First-principles data

RPBE//rev-vdW-DF2 predicts that cleavage of hydrogen from surface-bound CH3NH, with CH2NH and H both staying adsorbed, on θ-CuAl2(001) terminated by aluminum (remark: the barrier may be too low, as DFT didn't follow the whole path) has an activation barrier from the adsorbed reactant of 1.35 eV.